First-principles data

We ran r2SCAN with spin-orbit coupling on Fr₂SeBr₆ (space group Fm3̄m, No. 225) and found that its r2SCAN VBM valley splitting is 0.000 meV.